Computed values

the gas-phase dissociation MoEt → Mo + C2H5 was studied in B2GP-PLYP-D3(BJ)//ωB97X-D3(BJ) (remark: not checked against measurements), where its dissociation energy at 0 K equals 1.92 eV.

Within CCSD(T)//ωB97X-D3(BJ), the reaction BF<sub>3</sub>(NH<sub>3</sub>)(g) → BF<sub>2</sub>(NH<sub>3</sub>)(g) + F(g) (remark: not checked against measurements) is found to have a dissociation energy at 0 K of 7.41 eV.

the reaction BCl<sub>2</sub>I(g) → BCl<sub>2</sub>(g) + I(g) was studied in ωB97M-V//ωB97X-D3(BJ) (remark: not checked against measurements), where its dissociation energy at 0 K equals 3.41 eV.

the gas-phase dissociation HfCl4(py) → HfCl3(py) + Cl (py: pyridine) was studied in B2GP-PLYP-D3(BJ)//ωB97X-D3(BJ) (remark: not checked against measurements), where its dissociation energy at 0 K equals 4.87 eV.